DFT results

SevenNet-l3i5+D3(BJ) (machine-learned potential) gives LaYScAlO6 (R3) a Θ_D (elastic) of 506.6 K. GGA-PBEsol predicts that La2AgSi (P2_1/m) has a Θ_D (elastic) of 194.0 K.